Relaxed structures from a DFT study of these cases:
- N on Si's site with added H near the interface of Si4O5N2 on Si(001)
- N on Si's site near the interface of Si4O5N2 on Si(001)

They can include metastable forms and reference structures, such as a clean host or a free molecule. Learned potentials proposed many of the starting structures, and made any amorphous part.

A periodic cell (H7N23O54Si153), relaxed in r2SCAN:
237
Lattice="11.5491 0 0 0 11.5491 0 -0.5436 -0.5228 28.8671" pbc="T T T"
O 10.915 7.3 0.169
O 0.394 11.345 0.293
O 3.301 11.318 0.316
Si 10.299 11.416 0.491
Si 2.197 3.554 0.639
Si 9.298 3.844 0.568
O 5.138 6.024 0.581
Si 4.566 7.536 0.645
Si 4.944 11.249 0.618
Si 5.2 3.282 0.819
Si 9.467 7.449 1.006
Si 2.266 7.592 1.006
Si 1.844 11.348 1.112
Si 9.556 1.787 1.8
O 5.548 8.069 1.833
Si 5.464 5.237 2.026
Si 1.786 5.525 2.004
Si 9.545 9.582 1.956
Si 5.48 1.454 2.125
Si 1.832 1.826 2.219
Si 9.369 5.516 2.224
Si 5.528 9.661 2.281
Si 1.812 9.423 2.376
Si 7.576 1.717 3.247
Si 11.347 1.858 3.398
Si 7.378 5.609 3.404
Si 11.398 5.56 3.412
Si 7.609 9.653 3.385
Si 3.639 5.559 3.491
Si 11.33 9.457 3.509
Si 3.691 1.723 3.618
Si 3.683 9.565 3.735
Si 7.48 3.648 4.708
Si 7.488 7.607 4.697
Si 7.574 -0.062 4.809
Si 11.369 3.705 4.841
Si 11.345 7.495 4.802
Si 11.353 11.452 4.775
Si 3.688 3.686 4.9
Si 3.688 7.51 4.866
Si 3.633 11.45 5.044
Si 9.394 3.704 6.126
Si 9.396 7.524 6.127
Si 1.657 -0.108 6.245
Si 9.466 -0.097 6.186
Si 1.734 3.683 6.218
Si 5.635 3.674 6.197
Si 1.723 7.531 6.178
Si 5.631 7.553 6.177
Si 5.65 11.432 6.214
Si 9.438 1.817 7.549
Si 5.639 5.62 7.542
Si 9.399 5.612 7.524
Si 1.693 9.477 7.52
Si 5.607 9.483 7.537
Si 9.432 9.478 7.488
Si 1.708 1.791 7.6
Si 5.616 1.778 7.582
Si 1.731 5.621 7.566
Si 3.636 9.5 8.849
Si 3.667 1.773 8.903
Si 7.527 1.783 8.934
Si 11.342 1.806 8.938
Si 3.687 5.623 8.9
Si 7.52 5.618 8.945
Si 11.334 5.608 8.907
Si 7.53 9.49 8.894
Si 11.337 9.486 8.885
Si 3.635 -0.151 10.245
Si 3.636 7.59 10.217
Si 11.341 7.569 10.226
Si 7.532 -0.151 10.289
Si 11.334 -0.139 10.264
Si -0.168 3.697 10.318
Si 3.675 3.681 10.269
Si 7.505 3.685 10.303
Si 7.529 7.582 10.263
Si 1.72 -0.147 11.618
Si 5.552 -0.122 11.608
Si 9.435 3.648 11.632
Si 1.711 7.543 11.595
Si 5.555 7.647 11.577
Si 9.454 7.605 11.621
Si 9.445 -0.145 11.68
Si 1.787 3.661 11.68
Si 5.571 3.69 11.664
Si 9.488 5.623 12.852
Si 5.519 5.718 12.871
Si 1.763 9.471 12.904
Si 5.548 1.737 13.038
Si 1.776 5.621 12.982
Si 5.684 9.55 12.967
Si 1.762 1.717 13.073
Si 9.444 1.763 13.072
Si 9.445 9.496 13.062
Si 7.516 5.788 14.041
Si -0.201 5.461 14.26
Si 7.473 1.73 14.395
Si 3.703 5.801 14.372
Si -0.1 9.425 14.364
Si 3.68 1.603 14.488
Si -0.172 1.708 14.452
H 3.427 9.355 14.486
Si 7.516 9.624 14.515
Si 7.319 3.876 15.291
N 3.848 9.381 15.429
Si -0.097 7.388 15.54
Si 7.525 7.549 15.6
Si 3.617 3.78 15.723
Si -0.167 -0.247 15.809
Si -0.254 3.625 15.836
Si 3.783 7.683 16.033
Si 3.752 11.107 15.963
Si 7.619 -0.02 16.065
Si 9.07 3.872 16.747
Si 5.6 4.457 16.805
Si 9.5 7.104 16.782
H 1.912 1.585 17.008
Si 5.782 6.819 16.99
Si 1.718 6.927 16.966
Si 1.764 0.092 17.058
Si 1.729 4.378 17.061
Si 5.61 -0.1 17.376
N 9.301 5.442 17.412
Si 9.69 -0.054 17.475
O 8.303 2.77 17.777
O 6.03 3.943 18.344
O 1.336 7.848 18.285
O 5.444 10.076 18.328
N 5.65 1.332 18.432
N 9.767 7.642 18.428
O 10.25 1.115 18.52
O 1.983 3.701 18.546
O 6.322 6.946 18.535
O 9.459 10.238 18.479
Si 6.901 2.595 18.603
Si 9.711 6.012 18.953
Si 1.847 -0.072 19.392
Si 9.378 8.939 19.442
O 11.147 5.455 19.465
N 3.569 -0.121 19.637
O 3.418 8.655 19.599
Si 4.442 9.921 19.624
Si 1.807 8.368 19.736
Si 4.543 1.311 19.799
Si 7.154 7.046 19.919
Si 10.87 1.321 20.027
N 1.049 1.48 19.957
Si 1.927 3.031 20.028
N 7.796 8.656 20.047
O 7.409 2.306 20.105
N 8.503 5.913 20.138
N 1.195 9.983 20.109
N 3.488 2.519 20.57
O 1.369 7.091 20.724
O 7.551 -0.315 20.819
Si 0.453 5.693 20.831
O 10.366 9.027 20.782
O 10.597 -0.005 20.903
O 10.148 2.503 20.881
O 5.402 9.684 20.905
O 1.33 4.284 20.975
H 6.156 6.809 20.962
Si 7.017 9.733 21.108
Si 7.052 1.178 21.238
Si -0.115 10.199 21.206
N 5.372 1.158 21.352
Si 9.026 5.634 21.744
N 10.758 5.855 22.043
H 2.902 0.526 22.095
Si 3.883 1.613 22.079
O 8.631 4.146 22.238
Si 9.264 2.663 22.258
O 8.009 1.644 22.455
O 8.113 6.686 22.572
O 7.349 9.27 22.639
O 0.505 10.398 22.7
Si 7.246 7.809 23.335
O 5.656 7.427 23.372
O 10.2 2.43 23.547
O 3.952 2.052 23.649
H 1.264 4.722 23.749
Si 10.968 6.157 23.729
O 10.807 7.743 24.074
Si 1.006 10.902 24.185
H 7.087 4.372 24.343
N 0.87 5.461 24.318
O 3.233 8.09 24.335
O 2.521 -0.066 24.37
O 9.657 5.529 24.474
O 0.073 0.57 24.678
Si 4.714 7.512 24.687
Si 3.586 1.042 24.916
Si 10.486 1.678 24.945
N 7.845 7.741 24.938
N 0.882 9.486 25.133
N 7.117 4.947 25.174
Si 8.393 6.078 25.331
Si 10.908 8.757 25.344
O 4.92 0.274 25.419
O 4.606 6.026 25.369
O 9.794 9.921 25.423
Si 2.203 8.505 25.541
O 9.2 0.928 25.587
N 5.384 8.618 25.822
O 10.969 2.813 25.977
Si 1.356 5.555 25.972
Si 7.064 8.829 26.042
N 7.275 10.551 26.022
O 3.032 1.953 26.133
Si 5.737 5.143 26.166
O 1.817 7.083 26.221
Si 8.901 11.021 26.232
O 2.485 4.475 26.398
O 2.966 9.389 26.648
Si 5.936 -0.081 26.652
O 10.877 7.92 26.723
N 5.101 3.671 26.79
Si 3.407 3.288 27.012
N 0.013 5.266 27.017
N 8.874 6.15 26.956
Si 4.457 9.104 27.17
O 6.496 1.297 27.299
Si -0.395 3.627 27.352
O 6.294 6.035 27.416
Si 10.462 6.517 27.433
O 7.455 8.382 27.561
O 9.23 11.019 27.824
Si 6.086 2.753 27.922
N 5.103 10.54 27.879
Si 7.626 6.794 27.953
O 0.733 2.827 28.177
O 4.372 7.89 28.216
O 9.909 3.612 28.349
O 7.444 3.448 28.459
H 1.205 7.324 28.52
N 3.195 2.984 28.725

A periodic cell (H7N23O54Si153, charge +1, net moment 1 μB), relaxed in r2SCAN:
237
Lattice="11.5491 0 0 0 11.5491 0 -0.5436 -0.5228 28.8671" pbc="T T T"
O 10.92 7.306 0.168
O 0.4 11.381 0.326
O 3.309 11.358 0.348
Si 10.303 11.437 0.506
Si 2.202 3.566 0.644
Si 9.304 3.857 0.57
O 5.145 6.042 0.605
Si 4.955 11.275 0.622
Si 4.578 7.557 0.66
Si 5.202 3.292 0.822
Si 9.475 7.467 1.001
Si 2.276 7.616 1.017
Si 1.85 11.382 1.137
Si 9.562 1.813 1.827
O 5.557 8.097 1.85
Si 5.472 5.251 2.043
Si 1.797 5.548 2.023
Si 9.552 9.599 1.97
Si 5.496 1.481 2.156
Si 9.382 5.539 2.23
Si 1.835 1.862 2.259
Si 5.537 9.686 2.299
Si 1.818 9.444 2.394
Si 7.592 1.759 3.286
Si 11.346 1.9 3.431
Si 7.395 5.636 3.42
Si 11.405 5.591 3.427
Si 7.62 9.688 3.402
Si 3.648 5.584 3.509
Si 11.334 9.497 3.524
Si 3.702 1.76 3.643
Si 3.686 9.6 3.75
Si 7.5 7.645 4.712
Si 11.357 -0.064 4.805
Si 7.588 -0.03 4.837
Si 7.506 3.7 4.758
Si 11.355 7.533 4.82
Si 3.697 3.725 4.937
Si 11.367 3.753 4.881
Si 3.699 7.54 4.881
Si 3.642 -0.069 5.068
Si 9.406 7.584 6.148
Si 5.66 -0.075 6.234
Si 9.473 -0.056 6.223
Si 1.736 3.737 6.248
Si 5.65 3.727 6.228
Si 9.415 3.777 6.208
Si 1.734 7.581 6.19
Si 5.641 7.601 6.188
Si 1.663 -0.066 6.267
Si 1.709 9.518 7.544
Si 9.443 9.521 7.533
Si 1.712 1.836 7.621
Si 5.629 1.823 7.6
Si 9.452 1.855 7.593
Si 1.735 5.683 7.593
Si 5.648 5.683 7.568
Si 9.417 5.719 7.601
Si 5.615 9.526 7.558
Si 3.675 1.833 8.907
Si 3.693 5.697 8.916
Si 7.527 9.54 8.925
Si 11.361 9.537 8.921
Si 3.648 9.553 8.874
Si 7.531 1.827 8.962
Si 11.36 1.846 8.981
Si 7.51 5.73 9.001
Si 11.37 5.734 8.98
Si -0.182 -0.111 10.316
Si 3.657 -0.085 10.251
Si 7.529 -0.107 10.319
Si 3.675 3.748 10.261
Si -0.181 3.774 10.308
Si 7.508 3.759 10.289
Si 3.652 7.65 10.254
Si -0.131 7.693 10.362
Si 7.479 7.686 10.368
Si 5.557 -0.06 11.626
Si 9.426 3.697 11.628
Si 1.766 3.769 11.64
Si 5.582 3.79 11.637
Si 1.77 -0.072 11.658
Si 9.451 -0.135 11.689
Si 9.458 7.666 11.659
Si 5.484 7.796 11.707
Si 1.835 7.713 11.761
Si 9.465 5.662 12.86
Si 5.497 5.788 12.883
Si 1.735 1.845 13.021
Si 5.55 1.843 12.987
Si 9.431 1.786 13.036
Si 1.764 5.684 12.993
Si 9.451 9.527 13.113
Si 2.108 9.696 13.172
Si 5.297 9.742 13.181
N 3.706 10.091 14.012
Si 7.491 5.81 14.059
Si -0.219 5.468 14.256
Si -0.192 1.715 14.409
Si 7.47 1.724 14.36
Si 3.652 1.839 14.394
Si 3.676 5.722 14.375
Si -0.026 9.459 14.421
Si 7.424 9.634 14.525
Si 7.301 3.858 15.25
Si 3.722 11.266 15.446
Si -0.114 7.379 15.55
Si 7.47 7.555 15.637
Si 3.579 3.795 15.747
Si -0.184 -0.207 15.812
Si -0.295 3.597 15.799
H 3.616 8.733 15.861
Si 7.618 -0.035 16.037
Si 3.692 7.291 16.178
Si 9.039 3.842 16.716
Si 5.612 4.374 16.795
Si 9.469 7.074 16.784
Si 1.837 -0.005 16.92
H 2.075 1.48 16.969
Si 1.59 6.745 17.034
Si 5.787 6.695 17.036
Si 1.64 4.29 17.069
Si 5.543 -0.157 17.188
N 9.281 5.401 17.403
Si 9.668 -0.076 17.477
O 8.28 2.697 17.694
O 5.302 10.015 18.107
N 5.601 1.237 18.327
O 6.018 3.84 18.325
O 1.264 7.745 18.3
N 9.78 7.588 18.423
O 9.479 10.181 18.445
O 10.2 1.084 18.533
Si 6.882 2.48 18.526
O 1.949 3.595 18.523
O 6.299 6.848 18.578
Si 9.712 5.959 18.95
Si 1.842 -0.157 19.31
Si 9.394 8.891 19.426
O 11.143 5.391 19.461
O 3.391 8.582 19.517
Si 4.412 9.851 19.486
N 3.553 -0.193 19.571
Si 4.528 1.23 19.735
Si 1.787 8.293 19.72
N 1.04 1.385 19.888
Si 7.165 6.987 19.935
Si 10.861 1.262 20.022
O 7.42 2.183 20.011
Si 1.913 2.94 20.006
N 7.809 8.597 20.009
N 8.513 5.862 20.142
N 1.182 9.92 20.062
N 3.477 2.433 20.53
O 1.378 7.018 20.727
O 5.412 9.629 20.736
Si 0.454 5.621 20.829
O 10.371 8.978 20.772
O 7.57 11.164 20.782
O 10.589 -0.06 20.9
O 10.169 2.455 20.886
O 1.319 4.198 20.954
H 6.181 6.78 20.997
Si 7.006 9.674 21.045
Si 7.06 1.105 21.183
Si -0.104 10.151 21.188
N 5.378 1.086 21.28
Si 9.031 5.589 21.75
Si 3.898 1.536 22.033
N 10.764 5.806 22.045
H 2.933 0.433 22.068
Si 9.259 2.619 22.247
O 8.624 4.101 22.228
O 8 1.598 22.402
O 8.118 6.649 22.576
O 7.29 9.218 22.587
O 0.537 10.359 22.675
Si 7.23 7.773 23.32
O 5.644 7.383 23.382
O 3.973 1.999 23.599
O 10.172 2.403 23.553
Si 10.972 6.138 23.728
H 1.279 4.718 23.76
O 10.805 7.728 24.067
Si 1.016 10.879 24.163
N 0.876 5.453 24.326
O 3.232 8.083 24.346
O 2.526 -0.083 24.367
H 7.079 4.366 24.356
O 9.66 5.515 24.478
O 0.071 0.546 24.643
Si 4.71 7.501 24.698
Si 3.598 1.029 24.892
Si 10.497 1.658 24.943
N 7.841 7.737 24.923
N 0.883 9.473 25.127
N 7.115 4.946 25.183
Si 8.394 6.075 25.327
Si 10.91 8.743 25.336
O 4.929 0.27 25.42
O 4.599 6.024 25.399
O 9.793 9.906 25.434
O 9.22 0.918 25.612
Si 2.202 8.499 25.551
N 5.383 8.62 25.823
O 11.003 2.79 25.971
Si 1.359 5.55 25.979
Si 7.066 8.829 26.03
N 7.281 10.552 26.027
O 3.048 1.959 26.102
Si 5.74 5.145 26.179
O 1.822 7.077 26.237
Si 8.91 11.01 26.244
O 2.484 4.469 26.41
Si 5.945 -0.076 26.652
O 10.887 7.909 26.717
O 2.962 9.385 26.661
N 5.106 3.669 26.8
Si 3.413 3.28 27.002
N 0.013 5.256 27.022
N 8.874 6.151 26.956
Si 4.46 9.111 27.171
O 6.505 1.3 27.309
Si -0.392 3.616 27.344
O 6.296 6.032 27.434
Si 10.464 6.511 27.43
O 7.46 8.385 27.552
O 9.235 11.012 27.842
Si 6.09 2.754 27.927
Si 7.63 6.801 27.95
N 5.102 10.552 27.885
O 0.725 2.827 28.2
O 4.388 7.907 28.232
O 9.898 3.593 28.328
O 7.435 3.457 28.487
H 1.207 7.35 28.534
N 3.197 2.979 28.727

A periodic cell (H7N23O54Si153, charge -1, net moment 1 μB), relaxed in r2SCAN:
237
Lattice="11.5491 0 0 0 11.5491 0 -0.5436 -0.5228 28.8671" pbc="T T T"
O 10.909 7.299 0.163
O 3.289 11.335 0.315
O 0.386 11.363 0.299
Si 10.291 11.428 0.501
Si 9.295 3.848 0.57
O 5.127 6.03 0.586
Si 4.557 7.544 0.647
Si 4.932 11.257 0.621
Si 2.192 3.563 0.656
Si 5.191 3.287 0.829
Si 9.463 7.456 1.005
Si 2.258 7.603 1.015
Si 1.835 11.364 1.122
Si 9.547 1.798 1.816
O 5.539 8.081 1.832
Si 5.455 5.246 2.034
Si 1.779 5.537 2.019
Si 9.537 9.59 1.961
Si 5.468 1.46 2.135
Si 1.821 1.839 2.239
Si 9.364 5.525 2.228
Si 5.515 9.671 2.285
Si 1.802 9.437 2.382
Si 7.561 1.73 3.263
Si 11.334 1.876 3.424
Si 7.369 5.62 3.41
Si 11.388 5.574 3.43
Si 7.596 9.665 3.389
Si 3.633 5.572 3.506
Si 11.32 9.472 3.519
Si 3.681 1.736 3.637
Si 3.671 9.578 3.743
Si 7.458 3.664 4.726
Si 7.472 7.623 4.705
Si 7.556 -0.053 4.821
Si 11.338 -0.086 4.796
Si 11.332 7.514 4.818
Si 3.673 3.701 4.92
Si 11.347 3.727 4.872
Si 3.676 7.525 4.878
Si 3.618 -0.089 5.058
Si 9.377 7.551 6.139
Si 5.633 -0.107 6.232
Si 9.444 -0.087 6.202
Si 1.721 3.703 6.245
Si 5.616 3.693 6.225
Si 9.361 3.73 6.156
Si 1.712 7.551 6.193
Si 5.616 7.573 6.193
Si 1.645 -0.098 6.266
Si 9.351 5.654 7.548
Si 1.683 9.489 7.548
Si 9.406 9.494 7.519
Si 1.695 1.803 7.622
Si 5.594 1.787 7.602
Si 9.414 1.829 7.562
Si 1.715 5.649 7.589
Si 5.612 5.648 7.569
Si 5.585 9.498 7.565
Si 3.65 1.771 8.937
Si 11.319 1.804 8.946
Si 11.296 5.629 8.899
Si 3.668 5.671 8.94
Si 3.622 9.513 8.893
Si 7.501 9.514 8.932
Si 11.32 9.496 8.903
Si 7.507 1.8 8.95
Si 7.476 5.698 8.996
Si 11.298 7.569 10.233
Si 3.624 -0.147 10.305
Si 7.503 -0.123 10.322
Si 11.345 -0.132 10.289
Si 3.661 3.704 10.269
Si 7.497 3.727 10.287
Si 11.351 3.712 10.295
Si 3.608 7.628 10.301
Si 7.418 7.656 10.374
Si 1.751 3.66 11.648
Si 9.418 3.661 11.626
Si 5.576 3.77 11.639
Si 1.639 7.562 11.615
Si 9.412 7.622 11.631
Si 5.552 -0.091 11.665
Si 9.439 -0.15 11.677
Si 1.704 11.335 11.675
Si 5.458 7.823 11.775
Si 9.454 5.63 12.853
Si 5.494 5.775 12.88
Si 1.751 1.726 13.04
Si 5.565 1.834 13.002
Si 1.728 5.606 12.954
Si 1.766 9.41 13.012
Si 9.45 1.761 13.053
Si 9.439 9.5 13.081
Si 5.59 9.773 13.323
Si 7.489 5.799 14.057
H 3.477 9.665 14.223
Si -0.231 5.431 14.251
Si 3.654 5.726 14.339
Si -0.14 9.4 14.338
Si -0.166 1.681 14.434
Si 7.489 1.735 14.376
Si 3.685 1.828 14.425
Si 7.596 9.656 14.55
N 4.39 10.047 14.589
Si 7.327 3.865 15.285
Si -0.126 7.364 15.516
Si 7.512 7.566 15.617
Si 3.987 -0.162 15.665
Si 3.598 3.82 15.73
Si -0.103 -0.283 15.785
Si -0.273 3.582 15.82
Si 3.704 7.417 16.003
Si 7.715 0.001 16.069
Si 9.073 3.853 16.739
Si 5.62 4.427 16.799
Si 9.491 7.078 16.765
Si 1.93 -0.029 16.908
H 2.049 1.474 16.95
Si 1.652 6.831 16.951
Si 5.773 6.777 16.98
Si 1.681 4.338 17.054
Si 5.677 -0.058 17.309
N 9.303 5.419 17.41
Si 9.763 -0.061 17.453
O 8.323 2.76 17.788
O 5.42 10.092 18.203
O 1.334 7.785 18.264
N 5.692 1.321 18.438
O 6.039 3.93 18.35
N 9.793 7.619 18.411
O 10.276 1.11 18.516
O 1.996 3.658 18.529
O 6.297 6.937 18.536
O 9.52 10.227 18.459
Si 6.923 2.591 18.609
Si 9.725 5.994 18.939
Si 1.89 -0.113 19.293
Si 9.42 8.925 19.412
O 11.152 5.424 19.464
O 3.438 8.637 19.53
Si 4.462 9.906 19.525
N 3.599 -0.137 19.605
Si 1.83 8.335 19.688
Si 4.571 1.286 19.786
N 1.087 1.432 19.895
Si 7.169 7.047 19.892
Si 10.911 1.294 20.01
Si 1.948 2.993 20.004
N 7.832 8.651 20.007
N 1.22 9.957 20.048
O 7.429 2.314 20.118
N 8.514 5.909 20.126
N 3.509 2.492 20.563
O 1.398 7.063 20.703
O 7.579 -0.322 20.801
Si 0.473 5.667 20.816
O 10.401 9.007 20.762
O 5.434 9.669 20.8
O 10.637 -0.026 20.896
O 10.2 2.475 20.884
O 1.342 4.248 20.958
H 6.191 6.834 20.96
Si 7.038 9.723 21.056
Si 7.076 1.167 21.231
Si -0.068 10.175 21.166
N 5.396 1.135 21.35
Si 9.039 5.624 21.726
N 10.774 5.845 22.033
H 2.931 0.49 22.086
Si 3.902 1.587 22.064
Si 9.294 2.648 22.242
O 8.657 4.13 22.213
O 8.042 1.623 22.447
O 8.12 6.663 22.573
O 7.335 9.249 22.595
O 0.562 10.364 22.666
Si 7.244 7.797 23.311
O 5.653 7.415 23.367
O 3.956 2.039 23.636
O 10.21 2.44 23.552
H 1.274 4.727 23.745
Si 10.971 6.152 23.718
O 10.803 7.739 24.067
Si 1.02 10.883 24.156
H 7.082 4.374 24.339
N 0.871 5.459 24.317
O 3.233 8.082 24.333
O 2.526 -0.072 24.372
O 9.661 5.526 24.47
O 0.066 0.545 24.631
Si 4.716 7.507 24.684
Si 3.59 1.041 24.909
Si 10.501 1.666 24.935
N 7.842 7.744 24.919
N 0.883 9.478 25.121
N 7.116 4.947 25.171
Si 8.393 6.081 25.318
Si 10.909 8.751 25.338
O 4.924 0.275 25.419
O 4.607 6.023 25.371
O 9.793 9.914 25.432
Si 2.203 8.498 25.539
O 9.215 0.922 25.586
N 5.383 8.619 25.817
O 11.005 2.783 25.978
Si 1.353 5.549 25.972
Si 7.064 8.831 26.028
N 7.275 10.555 26.02
O 3.035 1.954 26.126
Si 5.738 5.141 26.168
O 1.818 7.077 26.222
Si 8.904 11.02 26.237
O 2.481 4.471 26.398
O 2.965 9.384 26.643
Si 5.935 -0.079 26.655
O 10.884 7.912 26.716
N 5.099 3.671 26.794
N 8.871 6.155 26.946
Si 3.404 3.286 27.015
N 0.005 5.257 27.012
Si 4.457 9.103 27.168
O 6.493 1.299 27.306
Si -0.397 3.616 27.349
O 6.294 6.034 27.416
Si 10.459 6.512 27.428
O 7.456 8.383 27.547
O 9.223 11.025 27.83
Si 6.078 2.753 27.933
Si 7.626 6.798 27.948
N 5.097 10.541 27.879
O 0.722 2.831 28.198
O 4.37 7.887 28.21
O 9.887 3.596 28.321
O 7.431 3.453 28.473
H 1.195 7.329 28.527
N 3.187 2.986 28.728

A periodic cell (H7N23O54Si153, charge -2), relaxed in r2SCAN:
237
Lattice="11.5491 0 0 0 11.5491 0 -0.5436 -0.5228 28.8671" pbc="T T T"
O 10.899 7.298 0.157
O 3.279 11.335 0.309
O 0.378 11.364 0.293
Si 10.283 11.428 0.5
Si 9.288 3.846 0.57
O 5.115 6.031 0.583
Si 4.547 7.545 0.646
Si 4.922 11.257 0.62
Si 2.182 3.565 0.657
Si 5.181 3.287 0.831
Si 9.454 7.457 1.002
Si 2.249 7.605 1.017
Si 1.826 11.365 1.12
Si 9.54 1.796 1.815
O 5.535 8.085 1.823
Si 5.447 5.248 2.033
Si 1.772 5.538 2.02
Si 9.53 9.591 1.961
Si 5.46 1.457 2.134
Si 1.813 1.84 2.24
Si 9.357 5.526 2.225
Si 5.509 9.673 2.285
Si 1.794 9.44 2.383
Si 7.554 1.731 3.262
Si 11.325 1.877 3.425
Si 7.362 5.622 3.408
Si 11.379 5.576 3.43
Si 7.589 9.666 3.39
Si 3.627 5.572 3.507
Si 11.313 9.475 3.521
Si 3.674 1.736 3.638
Si 3.666 9.579 3.743
Si 7.452 3.667 4.724
Si 7.468 7.625 4.707
Si 7.553 -0.052 4.823
Si 11.332 -0.084 4.801
Si 11.327 7.517 4.82
Si 3.668 3.701 4.923
Si 11.338 3.73 4.871
Si 3.671 7.526 4.88
Si 3.614 -0.089 5.061
Si 9.373 7.555 6.142
Si 5.63 -0.105 6.235
Si 9.439 -0.084 6.209
Si 1.712 3.706 6.244
Si 5.614 3.697 6.228
Si 9.351 3.735 6.156
Si 1.708 7.553 6.196
Si 5.612 7.574 6.195
Si 1.641 -0.097 6.27
Si 9.351 5.658 7.55
Si 9.406 9.495 7.527
Si 1.689 1.808 7.621
Si 5.593 1.79 7.606
Si 9.411 1.837 7.564
Si 1.711 5.649 7.589
Si 5.611 5.651 7.574
Si 1.682 9.49 7.554
Si 5.583 9.499 7.569
Si 3.645 1.78 8.934
Si 11.315 1.807 8.949
Si 11.296 5.634 8.902
Si 3.663 5.677 8.941
Si 3.621 9.513 8.9
Si 7.499 9.511 8.938
Si 11.321 9.493 8.914
Si 7.506 1.804 8.956
Si 7.477 5.705 9
Si 11.313 7.566 10.249
Si 3.617 -0.137 10.298
Si 7.511 -0.123 10.325
Si 11.352 -0.129 10.293
Si 3.658 3.712 10.272
Si 7.493 3.735 10.292
Si 11.351 3.718 10.295
Si 3.603 7.627 10.309
Si 7.417 7.659 10.389
Si 5.548 -0.06 11.647
Si 9.418 3.659 11.627
Si 5.571 3.8 11.645
Si 1.648 7.589 11.646
Si 9.421 7.614 11.636
Si 9.449 -0.167 11.682
Si 1.747 3.678 11.652
Si 1.709 11.325 11.68
Si 5.448 7.837 11.785
Si 9.448 5.623 12.863
Si 5.465 5.794 12.913
Si 1.745 1.731 13.024
Si 9.451 1.75 13.046
Si 5.57 1.857 12.993
Si 1.742 5.618 12.974
Si 1.907 9.43 13.049
Si 9.492 9.482 13.095
Si 5.598 9.817 13.296
Si 7.479 5.791 14.067
Si -0.23 5.422 14.254
Si -0.06 9.377 14.323
Si -0.168 1.668 14.428
Si 7.494 1.725 14.369
Si 3.679 1.871 14.397
Si 3.639 5.765 14.408
Si 7.614 9.628 14.527
N 4.481 10.172 14.584
H 4.099 9.27 14.998
Si 7.325 3.848 15.289
Si -0.11 7.349 15.527
Si 3.98 -0.086 15.636
Si 7.474 7.55 15.635
Si 3.595 3.823 15.74
Si -0.27 3.563 15.82
Si -0.099 11.247 15.774
Si 3.662 7.53 16.008
Si 7.703 -0.019 16.052
Si 9.076 3.841 16.736
Si 9.481 7.074 16.748
Si 5.625 4.413 16.801
Si 1.928 -0.017 16.892
H 2.017 1.488 16.973
Si 1.677 6.79 16.954
Si 5.694 6.753 16.982
Si 1.671 4.327 17.063
Si 5.656 -0.031 17.297
Si 9.757 -0.072 17.434
N 9.306 5.411 17.401
O 8.331 2.758 17.803
O 5.403 10.106 18.182
O 1.321 7.735 18.278
O 6.046 3.928 18.364
N 9.79 7.612 18.402
O 10.277 1.096 18.507
N 5.702 1.32 18.462
O 1.993 3.64 18.54
O 6.282 6.919 18.533
O 9.517 10.222 18.455
Si 6.929 2.593 18.62
Si 9.725 5.989 18.927
Si 1.887 -0.12 19.277
Si 9.416 8.916 19.398
O 11.145 5.416 19.469
O 3.431 8.634 19.527
Si 4.454 9.904 19.504
N 3.594 -0.138 19.609
Si 1.825 8.319 19.679
Si 4.572 1.281 19.793
N 1.083 1.42 19.901
Si 7.16 7.037 19.874
Si 10.907 1.282 20
Si 1.942 2.98 20.01
N 7.828 8.643 19.996
N 1.215 9.947 20.036
O 7.434 2.315 20.134
N 8.512 5.905 20.119
N 3.503 2.483 20.576
O 1.396 7.057 20.72
O 7.577 -0.329 20.803
Si 0.471 5.662 20.814
O 10.394 8.998 20.756
O 5.429 9.664 20.78
O 10.63 -0.035 20.894
O 10.197 2.464 20.878
O 1.336 4.24 20.967
H 6.199 6.831 20.96
Si 7.031 9.714 21.039
Si 7.074 1.16 21.233
Si -0.072 10.166 21.151
N 5.394 1.129 21.363
Si 9.033 5.616 21.715
N 10.766 5.838 22.032
H 2.933 0.475 22.096
Si 3.897 1.578 22.067
Si 9.29 2.639 22.233
O 8.655 4.121 22.21
O 8.043 1.611 22.453
O 8.116 6.645 22.579
O 7.322 9.236 22.582
O 0.556 10.357 22.658
Si 7.235 7.787 23.298
O 5.643 7.404 23.365
O 10.208 2.436 23.546
O 3.943 2.037 23.641
H 1.297 4.763 23.723
Si 10.96 6.146 23.712
O 10.788 7.734 24.063
Si 1.011 10.876 24.146
H 7.071 4.375 24.335
N 0.861 5.457 24.316
O 3.224 8.074 24.332
O 2.516 -0.079 24.377
O 9.657 5.519 24.477
O 0.059 0.537 24.63
Si 4.708 7.502 24.681
Si 3.579 1.037 24.909
Si 10.495 1.662 24.928
N 7.831 7.741 24.911
N 0.874 9.471 25.115
N 7.108 4.943 25.17
Si 8.384 6.08 25.313
Si 10.899 8.746 25.331
O 4.914 0.272 25.419
O 4.598 6.019 25.373
O 9.784 9.909 25.43
Si 2.193 8.493 25.536
O 9.208 0.919 25.581
N 5.373 8.617 25.811
O 10.997 2.777 25.976
Si 1.343 5.546 25.969
Si 7.055 8.829 26.019
N 7.266 10.553 26.016
O 3.027 1.949 26.13
Si 5.73 5.138 26.168
O 1.812 7.072 26.224
Si 8.896 11.018 26.233
O 2.472 4.467 26.395
O 2.955 9.383 26.638
Si 5.926 -0.082 26.654
O 10.877 7.908 26.71
N 5.09 3.668 26.793
N 8.86 6.155 26.941
Si 3.395 3.283 27.016
N -0.005 5.253 27.007
Si 4.447 9.101 27.164
O 6.482 1.296 27.305
Si -0.406 3.612 27.346
O 6.287 6.032 27.415
Si 10.449 6.509 27.423
O 7.446 8.382 27.539
O 9.216 11.024 27.826
Si 6.068 2.75 27.935
Si 7.618 6.799 27.946
N 5.087 10.538 27.876
O 0.714 2.831 28.197
O 4.357 7.883 28.203
O 9.877 3.594 28.315
O 7.423 3.45 28.47
H 1.186 7.33 28.529
N 3.178 2.987 28.728
